{"compound": "Ca₂InTaO₆", "space_group": "C2/m", "method": "r2SCAN meta-GGA", "magnitude of the In quadrupole coupling constant [MHz]": 56.5, "highest nuclear quadrupole resonance frequency of indium [MHz]": 8.64, "EFG V_zz (Ta) [×10²¹ V/m²]": -4.86, "electric field gradient asymmetry η at the tantalum nucleus": 0.56, "magnitude of the Ta quadrupole coupling constant [MHz]": 373, "highest nuclear quadrupole resonance frequency of tantalum [MHz]": 77.3}
{"compound": "Ti₂Nb₂VB₆", "space_group": "Cmmm", "method": "r2SCAN meta-GGA", "magnitude of the Nb quadrupole coupling constant [MHz]": 29.7, "highest nuclear quadrupole resonance frequency of niobium [MHz]": 4.95, "EFG V_zz (V) [×10²¹ V/m²]": -3.91, "electric field gradient asymmetry η at the vanadium nucleus": 0.85, "magnitude of the V quadrupole coupling constant [MHz]": 4.92, "highest nuclear quadrupole resonance frequency of vanadium [MHz]": 0.974}
{"compound": "NbVCAs", "space_group": "P-3m1", "method": "r2SCAN meta-GGA", "magnitude of the V quadrupole coupling constant [MHz]": 1.80, "highest nuclear quadrupole resonance frequency of vanadium [MHz]": 0.385, "EFG V_zz (As) [×10²¹ V/m²]": -6.68, "electric field gradient asymmetry η at the arsenic nucleus": 0.00, "magnitude of the As quadrupole coupling constant [MHz]": 50.3, "highest nuclear quadrupole resonance frequency of arsenic [MHz]": 25.1}
{"compound": "CaZn₄Al₂", "space_group": "I4/mmm", "method": "r2SCAN meta-GGA", "magnitude of the Zn quadrupole coupling constant [MHz]": 3.67, "highest nuclear quadrupole resonance frequency of zinc [MHz]": 1.08, "EFG V_zz (Al) [×10²¹ V/m²]": -1.35, "electric field gradient asymmetry η at the aluminum nucleus": 0.00, "magnitude of the Al quadrupole coupling constant [MHz]": 4.77, "highest nuclear quadrupole resonance frequency of aluminum [MHz]": 1.43}
{"compound": "Sc₂VInN", "space_group": "P4/mmm", "method": "r2SCAN meta-GGA", "magnitude of the V quadrupole coupling constant [MHz]": 11.5, "highest nuclear quadrupole resonance frequency of vanadium [MHz]": 2.47, "EFG V_zz (In) [×10²¹ V/m²]": -1.37, "electric field gradient asymmetry η at the indium nucleus": 0.00, "magnitude of the In quadrupole coupling constant [MHz]": 25.5, "highest nuclear quadrupole resonance frequency of indium [MHz]": 4.25}
{"compound": "BaMg₂PtAl", "space_group": "P4/mmm", "method": "r2SCAN meta-GGA", "magnitude of the Mg quadrupole coupling constant [MHz]": 21.9, "highest nuclear quadrupole resonance frequency of magnesium [MHz]": 6.53, "EFG V_zz (Al) [×10²¹ V/m²]": -6.87, "electric field gradient asymmetry η at the aluminum nucleus": 0.00, "magnitude of the Al quadrupole coupling constant [MHz]": 24.4, "highest nuclear quadrupole resonance frequency of aluminum [MHz]": 7.31}
{"compound": "ScPdAl₄", "space_group": "Cmcm", "method": "r2SCAN meta-GGA", "magnitude of the Pd quadrupole coupling constant [MHz]": 68.0, "highest nuclear quadrupole resonance frequency of palladium [MHz]": 19.9}
{"compound": "Pd4CuAl", "space_group": "C2/m", "method": "r2SCAN meta-GGA", "magnitude of the Al quadrupole coupling constant [MHz]": 1.50, "highest nuclear quadrupole resonance frequency of aluminum [MHz]": 0.449}
{"compound": "Ba6NiPd2", "space_group": "C2/m", "method": "r²SCAN+rVV10", "magnitude of the Pd quadrupole coupling constant [MHz]": 20.9, "highest nuclear quadrupole resonance frequency of palladium [MHz]": 6.26}
{"compound": "La₂GeTaN₅", "space_group": "Cmc2₁", "method": "r2SCAN meta-GGA", "magnitude of the Ta quadrupole coupling constant [MHz]": 894, "highest nuclear quadrupole resonance frequency of tantalum [MHz]": 180}
{"compound": "NpSe₂BrCl", "space_group": "P-1", "method": "r²SCAN+rVV10", "magnitude of the Cl quadrupole coupling constant [MHz]": 7.62, "highest nuclear quadrupole resonance frequency of chlorine [MHz]": 4.37}
{"compound": "Au₈Zn₂Ge", "space_group": "Cm", "method": "r2SCAN meta-GGA", "magnitude of the Ge quadrupole coupling constant [MHz]": 12.3, "highest nuclear quadrupole resonance frequency of germanium [MHz]": 2.03}
{"compound": "RbNa₂VO₄", "space_group": "I-42m", "method": "r2SCAN meta-GGA", "magnitude of the Na quadrupole coupling constant [MHz]": 4.69, "highest nuclear quadrupole resonance frequency of sodium [MHz]": 2.35, "EFG V_zz (V) [×10²¹ V/m²]": -0.48, "electric field gradient asymmetry η at the vanadium nucleus": 0.00, "magnitude of the V quadrupole coupling constant [MHz]": 0.609, "highest nuclear quadrupole resonance frequency of vanadium [MHz]": 0.131}
{"compound": "NaAlTa(PO4)3", "space_group": "R3c", "method": "r2SCAN meta-GGA", "magnitude of the Al quadrupole coupling constant [MHz]": 0.219, "highest nuclear quadrupole resonance frequency of aluminum [MHz]": 0.066, "EFG V_zz (Ta) [×10²¹ V/m²]": 0.68, "electric field gradient asymmetry η at the tantalum nucleus": 0.00, "magnitude of the Ta quadrupole coupling constant [MHz]": 52.2, "highest nuclear quadrupole resonance frequency of tantalum [MHz]": 11.2}
{"compound": "BaPdO(AsO4)", "space_group": "C2/c", "method": "r2SCAN meta-GGA", "magnitude of the As quadrupole coupling constant [MHz]": 49.9, "highest nuclear quadrupole resonance frequency of arsenic [MHz]": 26.5}
{"compound": "Sr₂MgAu₄Al₃", "space_group": "P-4m2", "method": "r2SCAN meta-GGA", "magnitude of the Mg quadrupole coupling constant [MHz]": 5.78, "highest nuclear quadrupole resonance frequency of magnesium [MHz]": 1.73}